We ran r²SCAN+rVV10 on LiMnScSe3 in #182 and found that its maximum local magnetic moment is 4.33 μB, its saturation magnetisation μ_0M_s is 0.00 T and its energetic preference for ferromagnetism over the lowest-lying alternative ordering is -73 meV per magnetic atom. We ran PBE on CsLiWO4 in #146 and found that its formation energy is -2.29 eV per atom. We ran the learned potential PET-OMATPES, at its own relaxed structure and not DFT's on TaNi4Ir4Si in P4/mmm and found that its V0 (MLIP-relaxed structure) is 12.72 Å³ per atom, its E_f (MLIP energies, MLIP-relaxed geometries) is -0.336 eV per atom and its ΔE_MLIP vs. competing phases (all phases MLIP-relaxed) is 142 meV/atom. We ran r²SCAN+U on Ni4Mn5F18 in #150 and found that its net magnetic moment μ is 0.04 μ_B/atom. When Ba2FeSbO6 in P3m1 is calculated with r2SCAN, the volumetric mass density is 6.59 g/cm3, the E_compound − E_competing phases is 34 meV/atom and the cohesion energy is 5.16 eV per atom. When SrAs2O6 in P63/mcm is calculated with r2SCAN, the volumetric mass density is 4.94 g/cm3, the E_compound − E_competing phases is -94 meV/atom and the cohesion energy is 4.67 eV per atom. We ran r2SCAN on LaIr2Ge2 in #139 and found that its volumetric mass density is 11.86 g/cm3, its E_compound − E_competing phases is 10 meV/atom, its cohesion energy is 6.05 eV per atom and its density of states at the Fermi level is 0.31 per eV per atom. We ran r²SCAN+rVV10 on ErCu2ScTe4 in #10 and found that its volumetric mass density is 6.64 g/cm3 and its E_compound − E_competing phases is 30 meV/atom.